Computed values

rev-vdW-DF2//r2SCAN+rVV10 gives the SiCl4/amorphous HfO2 adsorption system with a bare substrate (coverage 0.84 per nm², reacted: split into SiCl2 (on O) and 2 × Cl (on Hf), 2 Si-Cl bonds opened) (remark: not checked against measurements; one small patch, and a learned potential made the glass; other products may be lower) a reactive chemisorption energy, gas-phase reference (negative = exothermic) of -2.74 eV. RPBE-D3//r2SCAN+rVV10 predicts that BF3 on an amorphous SiO2 surface with an Si-CH3 density of 4.1 nm⁻² (coverage 0.69 per nm², reacted: split into BCH3F2 (with CH3 from the surface, unbound) and F (on Si), 1 B-F bond opened) (remark: not checked against measurements; one small patch, and a learned potential made the glass; other products may be lower) has a reactive chemisorption energy, gas-phase reference (negative = exothermic) of -0.68 eV.